- Ag2ZnPbTe4 (I-42m), at 4 GPa: DFT (r2SCAN) lattice constant a 6.206 angstrom, length of lattice vector c 12.68 angstrom, crystallographic density Dx 6.794 g/cc, mean nearest-neighbour distance 2.650 angstrom, minimum first-shell distance around Ag 2.691 angstrom, distance from silver to the furthest atom in its first coordination sphere 2.691 angstrom
- Ta5V2 (R-3m): DFT (PBEsol) DOS within ~0.2 eV of EF 1.442 states/eV per atom, G_Hill 61.39 GPa, polycrystalline Young's modulus (Hill) 167.3 GPa, C11 286.6 GPa, C12 161.3 GPa, C13 163.8 GPa